At the r2SCAN with semicore states level, an In atom (bonded to 5 O at 2.00 to 2.27 Å) in a-InGaZnO<sub>4</sub> at a low density of 4.75 g/cm³ (quenched structure 5, no defects) (remark: such values missed their lab check, which had only other elements; a learned potential made the glass) shows a quadrupole coupling C_Q of ¹¹⁵In of -341 MHz.